{"formula": "CsIr2Al9", "sg": "P6/mmm", "xc": "r2SCAN meta-GGA", "volume [Å³/atom]": 19.8}